Computed values

compound  case  theory  remark  result
gas-phase dissociative electron attachment e⁻ + WO2Et2 → W(O)Et2 + O⁻  -  B2GP-PLYP-D3(BJ)//ωB97X-D3(BJ)  not checked against measurements; a ground state's spin is unsure  0 K thermochemical limit for the reaction 6.45 eV
H-terminated Si0.75Ge0.25(001)-(2×1) at the in-plane lattice parameter of Si (−1.0% strain)  reaction Si2H6(g) + H* → SiH3* + SiH4(g) (exchange with a surface group; the molecule's Si atom gives one of its own H atoms to the leaving group, and takes the surface's) at a surface Si atom, 2.36 nm² cell  ωB97M-V//r²SCAN+rVV10  not checked against measurements; one random arrangement of the alloy  adsorption energy of the reactant before it reacts (negative values mean binding) -0.50 eV; overall reaction energy, from separated reactants to separated products -0.33 eV; ΔE_rxn from the separated reactants to the adsorbed products, prior to desorption -0.54 eV; desorption energy E_des (gaseous product) 0.21 eV
dissociation of surface-bound cyclo[CH(SiH3)CHCHCHCH] into cyclo[CH(SiH2)CHCHCHCH]* and H* on Mo3Si(110) terminated by Si  -  harmonic transition-state theory on RPBE//rev-vdW-DF2  -  log10(kf/s⁻¹) at 200 °C 11.2; log10(kf/s⁻¹) at 300 °C 11.6; log10(kf/s⁻¹) at 400 °C 11.9; log10 γ at 300 °C, γ = reaction probability per gas-surface collision -2.1
melt-quenched amorphous InGaZnO4 (quench rate 3 K/ps)  O atom (bonded to 2 In, 1 Ga and 1 Zn; 2.70 Å from the defect) at an O vacancy (charge +2; the missing O was bonded to 2 In, 1 Ga and 1 Zn; nearest metals In at 2.0 Å, Zn at 2.1 Å, Ga at 2.3 Å, In at 2.8 Å and In at 2.8 Å)  HSE06 on r²SCAN geometries  such values missed their lab check; a learned potential made the glass; includes a lasting rearrangement of the glass  ¹⁷O quadrupole coupling C_Q (eQV_zz/h) -1.57 MHz
product complex of the gas-phase reaction CH3CH2OH + Si(OH)3(Si(OH)3) → SiH(OH)3 + Si(OH)3(OCH2CH3)  singlet; second reactant: a molecular model of an oxygen vacancy, which is an Si-Si bond; surface modeled: silica  ωB97X-D3(BJ)  -  entropy relative to the separated reactants at 298 K and 1 bar -182.3 J/(mol K); q_Hirshfeld (first reactant fragment) -0.18 e
clean RuAl(110) slab  Si atom (in F3Si; bonded to 3 F, and to Ru of the surface) of reacted SiF4 (split into F3Si (on Ru) and F (on Al and Ru)), coverage 1.00 per nm²  r²SCAN ΔSCF on r²SCAN+rVV10 geometries  not checked against measurements; other products may be lower  shift in Si 2p3/2 core ionisation energy (binding energy plus adsorbate-free surface work function) relative to silicon attached to 4 F in SiF4 gas -5.77 eV; initial-state Si 2p3/2 binding energy shift (vs. Si bound to 4 F in gaseous SiF4, work function of the adsorbate-free surface added) -1.89 eV; core-hole relaxation component of the silicon 2p3/2 binding energy shift relative to Si bonded to 4 F in an isolated SiF4 molecule, vacuum-aligned by adding the work function of the adsorbate-free slab -3.88 eV
second transition state in the aqueous cleavage of the Si-O bond of Si(OH)3-OH by HF2⁻  no further explicit waters, etchant at 1 mol/L, associative path; at this point: Si-O breaks and H transfer  ωB97M-V/SMD//B3LYP-D4  -  Si–O(leaving group) Wiberg bond index 0.38; IAO atomic charge at the Si centre 1.93 e; IAO charge q(O) of the leaving atom -0.78 e
complexation of aqueous [Zr(OH)4(H2O)2] by C2H2O4 to form [Zr(C2O4)(OH)2(H2O)3] with loss of H2O  ligand, in any protonation state: oxalate  LC-ωPBE-D3(BJ)/SMD//B3LYP-D4 with no outer waters  not checked against measurements, and ωB97M-V/SMD's mean absolute error on binding constants is 8.1 log units  log10 equilibrium constant (25 °C) 15.1